First-principles data

formula  symmetry  system  method  remark  result  experimental value
orthorhombic Fe3Pt13  Amm2, No. 38  neutral vacancy on the Fe sublattice (next to 3 Fe and 9 Pt), 32-atom cell  GGA-PBEsol  -  avg. 1NN radial relaxation around the defect (+ outward, − inward) -0.018 Å; maximum host-atom displacement Δr_max 0.061 Å  -
hexagonal Sc8Te  P-62m, No. 189  neutral vacancy on the Sc sublattice (12-fold site), 27-atom cell  r²SCAN  -  avg. 1NN radial relaxation around the defect (+ outward, − inward) -0.005 Å; maximum host-atom displacement Δr_max 0.105 Å  -
rhombohedral Hf2ZrCr2N5  R-3m, No. 166  neutral Hf-on-Zr antisite defect, 40-atom cell, from the pure elements  GGA-PBEsol  -  defect formation enthalpy ΔH_f 0.1 eV  -
hexagonal LaZnSi  P-6m2, No. 187  Au substitutional on Zn, 1 in 8  PET-OMAD-S (machine-learned potential)  -  substitution energy E_sub -0.9 eV  -
cubic PuP (plutonium monophosphide)  Fm-3m, No. 225  -  DFT-LDA  -  D(E) averaged from about 0.4 eV below to about 0.4 eV above E_F 2.931 states/eV per atom; spin polarization around the Fermi energy 92.15 %; largest local magnetic moment (spin contribution) 4.410 μB  ordered moment = 0.77 μB (NaCl type, for Pu, neutron diffraction)
VZrS2Se2  P-3m1  As substituting for Se, 12.5% As  r2SCAN+D3(BJ)  -  D(E) averaged from about 0.4 eV below to about 0.4 eV above E_F 0.353 states/eV per atom; spin polarization around the Fermi energy 60.72 %; total spin moment m_s of the cell 3.635 μB; largest local magnetic moment (spin contribution) 1.388 μB  -
Ta2Ru5Co  P4/mmm  -  HSEsol  -  D(E) averaged from about 0.4 eV below to about 0.4 eV above E_F 0.811 states/eV per atom  -
tetragonal MgLa2Y(100) surface  I-4m2, No. 119  9.9 Å film  SevenNet-l3i5 (machine-learned potential)  -  surface energy 0.4 J/m2  -
orthorhombic Cu2SiSSe2  Cmc2_1, No. 36  -  MACE-MPA-0 (machine-learned potential)  -  volume 20 Å3/atom  -
YScInN3  Imm2  neutral In vacancy, 30-atom cell  GGA-PBEsol  doubtful: the moment doesn't fit the electron count, so bands are partly filled on this k-mesh  computed largest energy gap near the Fermi level 1.135 eV; computed energy of the lowest unoccupied state relative to the highest occupied state 0.000 eV  -
SnZrNb2S8  P3m1  -  GFN1-xTB (tight binding)  doubtful: it relaxed to a cell whose proportions differ from the given one's by over 8%  D(E) averaged from about 0.4 eV below to about 0.4 eV above E_F 0.755 states/eV per atom  -
monoclinic TlZnCl3  Cc, No. 9  -  DD-PBE0  -  computed largest energy gap near the Fermi level 6.822 eV; computed energy of the lowest unoccupied state relative to the highest occupied state 6.822 eV  -
Pb3Sn2Se2Te3  C2/m  (100) surface, 12.7 Å film  DFT-LDA  -  CBM depth below vacuum 4.3 eV  -
orthorhombic AgSn2Se3(010) surface  Immm, No. 71  11.4 Å film  r²SCAN  -  work function 4.4 eV  -
monoclinic GeSi5  P2/c, No. 13  -  HISS  -  computed electronic band gap 1.4 eV  -
monoclinic InGa2P2Sb  Cm, No. 8  -  HSE  -  formation energy per atom -0.3 eV per atom  -
tetragonal Nb5Fe4Si4  I4/m, No. 87  -  GGA-PBEsol  -  D(E) averaged from about 0.4 eV below to about 0.4 eV above E_F 0.686 states/eV per atom  -
monoclinic Hf3BSe3  P2_1/m, No. 11  neutral vacancy on the B sublattice, 28-atom cell  r²SCAN  -  avg. 1NN radial relaxation around the defect (+ outward, − inward) 0.139 Å; maximum host-atom displacement Δr_max 0.390 Å  -
tetragonal Nb2In5(100) surface  P4/mbm, No. 127  15.0 Å film  rev-vdW-DF2  doubtful: it includes the strain energy of another functional's geometry  surface energy 1.5 J/m2  -
trigonal GaBN2(11-20) surface  P3m1, No. 156  4.3 Å film  SevenNet-0 (machine-learned potential)  -  surface energy 0.8 J/m2  -
tetragonal VGe2 (vanadium digermanide)  I4/mmm, No. 139  (100)-oriented surface, 9.7 Å film  optPBE-vdW  -  work function 4.8 eV  -
bixbyite indium sesquioxide  Ia-3, No. 206  Pt substitutional on In (site 1 of 2), 1 in 16  r²SCAN  -  substitution energy E_sub 4.1 eV  -
Ti3Ta3C4Si2  P-3m1  neutral N interstitial, 48-atom cell, from the pure elements  r2SCAN+rVV10  doubtful: it includes the strain energy of another functional's geometry  defect formation enthalpy ΔH_f -1.4 eV  -
monoclinic WB (tungsten monoboride)  C2/c, No. 15  Cd substitutional on W, 1 in 14  r2SCAN+rVV10+SOC  -  D(E) averaged from about 0.4 eV below to about 0.4 eV above E_F 0.351 states/eV per atom  -